DFT results

Crystal & Space group & System & Functional & Remark & Result \\
\hline
monoclinic HfO2 & P21/c & Pd on Hf's site, net spin 0 μB at charge -2 and 1 μB at charge -3 & HISS & - & mass-weighted displacement ΔQ between charge states -2 and -3 2.39 amu^½ Å; maximum atomic displacement between charge states -2 and -3 0.20 Å \\
β-Si3N4 & P63/m & Os on Si's site, net spin 1 μB at charge -1 and 0 μB at charge -2, in a metastable form at charge -2 & r²SCAN & one charge is never the lowest (negative U); a lower electronic state was found & mass-weighted displacement ΔQ between charge states -1 and -2 2.57 amu^½ Å; maximum atomic displacement between charge states -1 and -2 0.15 Å \\